Computed values

We ran DFT (PBEsol) on LiSrCuF6 (space group P312) and found that its lowest ω_opt(Γ) (< 0 if imaginary) is 84.95 cm-1.

We ran HSE06 hybrid DFT on CuCd2GaSe4 (space group I-4, no. 82) (remark: without LO-TO splitting) and found that its ω_max(Γ) is 245 cm-1.

We ran DFT (PBEsol) on ordered Sr3Si0.5Ge0.5O (space group Imm2, no. 44) (at 1 GPa) and found that its atomic volume is 24 A^3/atom.

We ran PET-OMAD-S (machine-learned potential) on BeCd3Te4 (space group Cm, no. 8) and found that its atomic volume is 31 A^3/atom.

We ran r2SCAN+SOC on Mg2HgCd3S3Te3 (space group P31m, no. 157) and found that its atomic volume is 29 A^3/atom.

We ran AM05 on B6Si (space group R-3m, no. 166) and found that its density of states within about 0.4 eV of the Fermi energy is 0.135 states/eV per atom.

When Sr2TiGaN (space group P4/mmm, no. 123) is calculated with DFT (PBEsol), the bulk modulus is 57 GPa.

We ran DFT-LDA on Fe3InAl2 (space group P4/mmm, no. 123) (remark: doubtful: it relaxed to a cell whose proportions differ from the given one's by over 8%) and found that its formation enthalpy is -0.2 eV atom⁻¹.

We ran HISS on Sr2As2O2Te3 (space group C2/m, no. 12) and found that its calculated band-gap energy is 0.9 eV.

We ran DFT (PBEsol) on In6WO12 (space group R-3) (-2.4% uniaxial strain along [0001]) and found that its static εr is 41.

We ran SevenNet-l3i5 (machine-learned potential) on Rb2Li2ThO4 (space group C2/m, no. 12) and found that its lowest ω_opt(Γ) (< 0 if imaginary) is 53.24 cm-1.

When SrBi2O6 (space group P-31m, no. 162) (at 6 GPa) is calculated with r2SCAN meta-GGA, the lowest ω_opt(Γ) (< 0 if imaginary) is 77.25 cm-1, the relative permittivity εr (electronic contribution, averaged over directions) is 4.098, the static refractive index n(0) averaged over directions is 2.025 and the birefringence n∥ − n⊥ relative to the optic axis is -0.285.

We ran HISS on ZnGaAsS (space group R3m, no. 160) (on the lattice of CdGaAsS) and found that its calculated band-gap energy is 1.7 eV.

We ran HISS+SOC on Hg2SeTe (space group P3m1) (on the lattice of Cd2SeTe) (remark: doubtful: the k-mesh, or the interpolation on it, may be too coarse) and found that its calculated minimum vertical band gap is 0.334 eV.

When AgNi2VS4 (space group P-42m, no. 111) (+2.4% uniaxial strain along [110], other dimensions held) is calculated with r2SCAN meta-GGA, the density of states within about 0.2 eV of the Fermi energy is 0.487 states/eV per atom, the spin polarisation near the Fermi level is -98.04 %, the maximum site-projected spin moment is 0.774 Bohr magnetons, the strain energy per atom is 2.102 meV atom⁻¹ and the stress along the uniaxial loading direction (positive for tension) is 1.509 GPa.

When Zr5Mo (space group C2/m) (+1.2% biaxial strain in the (001) plane) is calculated with DFT (PBEsol), the atomic volume is 21 A^3/atom.

We ran TPSS on VN (space group P-62m, no. 189) (on the lattice of TiN) and found that its density of states within about 0.2 eV of the Fermi energy is 0.377 states/eV per atom.

When Nb6Cu3Ag (space group Amm2, no. 38) (-1.5% biaxial strain in the (010) plane) is calculated with BLYP, the calculated band-gap energy is 0.0 eV.

We ran HSE06 hybrid DFT on CaCu2O4 (space group I41/a, no. 88) (remark: doubtful: it includes the strain energy of another functional's geometry) and found that its formation enthalpy is -1.2 eV atom⁻¹.

We ran r2SCAN+D3(BJ) on ordered MoS1.75Se0.25 (space group Cm, no. 8) (remark: without LO-TO splitting) and found that its ω_max(Γ) is 471 cm-1.

We ran HSE06 hybrid DFT on Y3Hf2ZrP6 (space group C2/m, no. 12) and found that its atomic volume is 20 A^3/atom.

When CsYIn2I4Br2 (space group P1, no. 1) is calculated with DFT (PBEsol), the average distance between each I atom and its closest neighbour is 3.020 Å.

We ran DFT (PBEsol) on La2VAsO8 (space group I-4m2, no. 119) and found that its bulk modulus is 116 GPa.

We ran r2SCAN meta-GGA on cubic double perovskite Sr2IrNiO6 and found that its maximum phonon frequency at Γ (simulation cell) is 771.8 cm-1 and its maximum site-projected spin moment is 1.781 Bohr magnetons.

We ran PET-OMat-S (machine-learned potential) on ordered Cd0.5Zn0.5PbAs2 (space group I-4, no. 82) and found that its bulk modulus is 44 GPa.

When ordered Ba1.5Sr1.5BPO3 (space group P-6m2, no. 187) is calculated with HISS (remark: doubtful: it includes the strain energy of another functional's geometry), the mixing enthalpy with respect to P63/mmc Sr3BPO3 and P63/mmc Ba3BPO3 is 18.10 meV atom⁻¹.

We ran r2SCAN+SOC on VMoN (space group P4/nmm, no. 129) and found that its atomic volume is 11 A^3/atom.

When ordered Ga0.5Al0.5N (space group R-3m, no. 166) (at 4.5 GPa) is calculated with HSE06 hybrid DFT, the calculated minimum vertical band gap is 4.447 eV.

We ran DFT (PBEsol) on In3BAsSb3 (space group R3m) and found that its atomic volume is 29 A^3/atom.

When ScNiCoIn (space group F-43m, no. 216) is calculated with rev-vdW-DF2+SOC, the total magnetic moment per atom is 0.2 μ_B/atom.

When Mn2GaC MAX phase (space group P63/mmc) is calculated with HSE06 hybrid DFT, the density of states within about 0.2 eV of the Fermi energy is 0.275 states/eV per atom, the spin polarisation near the Fermi level is 8.48 %, the G_Hill is 90.79 GPa, the VRH Young's modulus is 201.6 GPa, the C11 is 211.4 GPa and the C12 is 26.34 GPa.

We ran r2SCAN-L on Ti2Sn (space group P63/mmc, no. 194) and found that its density of states within about 0.2 eV of the Fermi energy is 0.564 states/eV per atom.